Simulation summary

compound & system & theory & remark & log k (base 10, k in s⁻¹) for the surface reaction from the adsorbed state at 250 °C \\
\hline
bare Ru(10-10) surface & reaction Hf(NMe2)4 → C8H23HfN4* + H* (by C-H scission; Hf(NMe2)4 = tetrakis(dimethylamido)hafnium) at a full inhibitor layer of aniline (bound by aniline → C6H6N* + ½ H2; 3.3 per nm²), 0.92 nm² periodic slab, gas held at 10 Pa & transition-state theory on optB88-vdW//r2SCAN+rVV10 & not checked against measurements; an unconfirmed saddle; crowded by its periodic images; its electronic state is in doubt; r2SCAN+rVV10's magnetism here may be an artefact; the inhibitors move aside, over an unknown barrier; with estimated vibrations & -9.0 \\